crystal & space group & case & method & real part of the refractive index at 589 nm including spin-orbit effects (provided the direct gap exceeds the photon energy) & birefringence at 589 nm (if below the direct band gap, with SOC) \\
\hline
zavaritskite (bismuth oxide fluoride) & - & gap: HSE06, wavelength: 589, thickness: 500 & r²SCAN with spin-orbit coupling, by independent particles and with the shift to HSE06's gap, at 589 nm & 2.24 & 0.135 \\
F2 O1 Pb2 & P4$_2$/nmc & gap: HSE06, wavelength: 589, thickness: 500 & r²SCAN with spin-orbit coupling, by independent particles and with the shift to HSE06's gap, at 589 nm & 2.10 & 0.037 \\